With r2SCAN meta-GGA, we obtain for the (20-1) surface of Th4B2C4O [C2/m] a work function of 3.17 eV. Calculations on the (0001) surface plane of Bi10Se3 [R-3m, rhombohedral] with r²SCAN+D4 yield a work function of 4.10 eV.